First-principles data

With PBE, we obtain for an atomically thin sheet of PtSe2 an avg. NN distance rNN of 2.529 Å, a vertical distance between the top and bottom atoms of 2.620 Å, an a of 3.748 Å and a ⟨dNN⟩ (Se site, 3-fold coordination) of 2.529 Å.
Calculations on Cd2Hg5S7 [R3m] with PET-MAD-S 1.6 (machine-learned potential) yield a volume of 25.9 Å³ per atom.
With PET-OMAD-S (machine-learned potential), we obtain for RhCuAl2 [P4/mmm] ((001) biaxial strain, ε∥ = +2%, ε⊥ = 0) a strain-induced change in total energy of 10.01 meV per atom and a half-trace of the in-plane stress tensor (compression negative) of 5.858 GPa.
Calculations on MnZn3 [P6_3/mmc] with PBEsol yield a ΔEf of 0.01 eV/atom.
Calculations on ordered SnTiS3.5Se0.5 [P3m1] with PET-OMat-S+D3(BJ) (machine-learned potential) (remark: without LO-TO splitting) yield a highest Γ-point phonon frequency of 371 cm⁻¹.
With PET-MAD-S 1.6 (machine-learned potential), we obtain for K2Sn2CS [P3m1] (+2.25% shear deformation between [1-100] and [0001]) a strain-induced change in total energy of 0.543 meV per atom and a shear stress of 0.267 GPa.
Calculations on TeMoO6 [P4/mmm] (under 5 GPa pressure) with PBE yield a volumetric strain of -2.422 %.
Calculations on CSi3O8 [P3m1] with PBE yield a ρ of 2.017 g/cm^3, an avg. NN distance rNN of 1.507 Å, an a of 5.067 Å, a lattice constant c of 8.303 Å and a ⟨dNN⟩ (C site, 4-fold coordination) of 1.400 Å.
Calculations on TaMnB2 [Amm2] (+1.5% biaxial strain in the (010) plane) with PBEsol yield a volume of 9.9 Å³ per atom.
With PBEsol, we obtain for CsKS [F-43m] a ΔEf of -1.03 eV/atom.
Calculations on CsInOS [Pmm2] (under 3 GPa pressure) with PBE yield an a of 3.573 Å, a lattice parameter b of 4.017 Å, a lattice constant c of 7.247 Å, a ρ of 4.722 g/cm^3, an avg. NN distance rNN of 2.374 Å and a shortest center-to-vertex distance in the Cs coordination polyhedron of 2.793 Å.
Calculations on NaBaZrBiO6 [F-43m] with HSE06@PBE yield a calculated minimum direct band gap of 2.801 eV.
With r2SCAN, we obtain for TaVMoC2 [R3m] (uniaxial [1-100] strain of +4.5%, laterally clamped) an avg. NN distance rNN of 2.125 Å, a shortest center-to-vertex distance in the V coordination polyhedron of 2.149 Å and a d_max from V to its first coordination shell of 2.216 Å.
Calculations on Ni6Ge2P [P-62m] (under 2 GPa pressure) with PBEsol yield an a of 6.084 Å, a lattice constant c of 3.157 Å, a ρ of 8.669 g/cm^3, an avg. NN distance rNN of 2.273 Å, a shortest center-to-vertex distance in the Ni coordination polyhedron of 2.201 Å and a d_max from Ni to its first coordination shell of 2.716 Å.
With PBE, we obtain for Cr2MoN3 [Immm] a calculated band gap of 0.00 eV.
Calculations on ordered Sn0.2Si0.8C [R3m] (-1.6% [0001] uniaxial strain) with PBE yield a volume of 11.5 Å³ per atom.